First-principles data

Calculations on the Au-Pd-Co-In compound AuPdCo6In4 [P3m1, #156] with vdW-DF2 yield a magnetic moment of 0.58 μB per atom.
Calculations on MgCdHg2Te4 [Pmm2] with SCAN+rVV10 yield an average electron effective mass of 0.04 m₀.
With PBEsol+DMFT, we obtain for MnNi2Al4 [R-3m] a largest persistent d-electron local moment in the paramagnet of 1.834 Bohr magnetons, a maximum instantaneous local moment of a d shell of 2.485 Bohr magnetons and a mass enhancement factor of 3.005.
Calculations on Zr2AuIn3 [R-3m] with GW (G0W0 from PBE) yield a calculated VBM–CBM gap of 0.00 eV.
With HSE06, we obtain for Sr3AsClBr2 [P4/mmm, #123] a volume per atom of 34.3 A^3/atom.
Calculations on Ag2AlInS2Te2 [C2] with PBEsol yield a hole conductivity effective mass (directional harmonic mean) of 0.207 m₀.
Calculations on the W-Rh compound WRh3 [P63/mmc, #194] with PBEsol (remark: doubtful: two programs disagree under PBEsol) yield a refractive index at 589 nm of 5.617 and an optical extinction coefficient at a wavelength of 193 nm of 2.541.
With r2SCAN, we obtain for the iron cobalt silicide Fe3CoSi4 [R3, #146] an electronic density of states near the Fermi level (within about 0.2 eV) of 0.408 states/eV per atom, a spin polarization near E_F of -68.73 % and a largest local spin magnetic moment μ_spin of 1.145 Bohr magnetons.
With PET-OMat-S (machine-learned potential), we obtain for the V-Nb-Sn compound VNb5Sn2 [P-4m2, #115] (biaxially strained by +1.6% in the (100) plane) a strain energy of 5.479 meV atom⁻¹ and a mean biaxial stress (tension positive) of 3.212 GPa.
With LDA, we obtain for the calcium vanadium nitride Ca2V2N3 [C2/m, #12] a calculated VBM–CBM gap of 0.00 eV.
Calculations on Ga4P2AsSb [P3m1, #156] with HSE06 yield a calculated lowest direct band-gap energy E_dir of 0.322 eV.
With rVV10, we obtain for C6H6O4 [P21] (at 1 GPa) (remark: doubtful) a hole conductivity effective mass (directional harmonic mean) of 3.068 m₀.
Calculations on C4F6 [R-3m, #166] with DD-PBE0 yield a calculated lowest direct band-gap energy E_dir of 11.02 eV.
With SevenNet-l3i5 (machine-learned potential), we obtain for the silver aluminum gallium telluride Ag4Al3GaTe8 [Cm, #8] a volume per atom of 31.8 A^3/atom.
With HSE06, we obtain for Ba9Ge4O [I4/m] (+1% uniaxial strain along [001]) an average Poisson strain of -0.328 %.
Calculations on CSe2 (carbon diselenide) [P42/mnm, #136] (optimized at 0.5 GPa from an initial P42/mnm cell) with LDA yield a relative enthalpy ΔH vs. the Cmce polymorph of 33.92 meV atom⁻¹.
With LAK, we obtain for Al4ZrGeS10 [Amm2, #38] (remark: doubtful: it includes the strain energy of another functional's geometry) a ΔE_f of -0.99 eV per atom.
With mTASK, we obtain for AgInS2O8 [C2/m, #12] a median energy of optical excitations of 14.15 eV.
With PBEsol, we obtain for the Y-V-Ni-Sn compound YVNi2Sn2 [R3m, #160] a volume per atom of 18.4 A^3/atom.
With r2SCAN, we obtain for VWIn [P3m1] a mass density of 11.75 g/cc, a mean nearest-neighbour distance of 2.725 Å, an a-axis length of 4.520 Å, a unit-cell edge length c of 2.793 Å and a mean In-site bond distance (CN = 14) of 2.949 Å.
With r²SCAN+D3(BJ), we obtain for ordered In0.25Al0.75Se [P63mc, #186] (lattice fixed to that of InAl3Te4) a calculated VBM–CBM gap of 0.91 eV.
With MACE-MPA-0 (machine-learned potential), we obtain for Nb2PtAl3 [R-3m] a polycrystalline shear modulus in the Voigt-Reuss-Hill approximation of 86.07 GPa, an isotropic Young's modulus in the Voigt–Reuss–Hill (VRH) scheme of 217.3 GPa, an elastic stiffness coefficient c11 of 269.1 GPa, an elastic stiffness coefficient c12 of 101.5 GPa, an elastic stiffness coefficient c13 of 88.76 GPa and an elastic stiffness coefficient c33 of 277.0 GPa.
Calculations on AuI3 [P21/c] with PBEsol+D3 (remark: doubtful: the gap is so narrow that the bands may be crossed or inverted) yield a calculated lowest direct band-gap energy E_dir of 0.530 eV.
Calculations on CaMnPH [P63mc, #186] with WC (remark: not the ground state) yield a magnetic moment of 0.92 μB per atom.